Co3Ge2Pd2Si3 (space group Cmmm, no. 65) / SevenNet-l3i5 (machine-learned potential) / heat of formation -0.30 eV per atom